According to r²SCAN, SrMnZnAs2 (space group P3m1) has a maximum on-site magnetic moment of 4.10 μ_B, a spontaneous magnetization of 0.00 T and an energy gain of the FM state over the most stable alternative spin configuration of -125 meV per magnetic atom.
At the r²SCAN level, LiTiRuGe (space group F-43m) shows a maximum on-site magnetic moment of 0.42 μ_B, a spontaneous magnetization of 0.15 T, a Fermi-level spin polarization magnitude of 24 % and an energy gain of the FM state over the most stable alternative spin configuration of 14 meV per magnetic atom.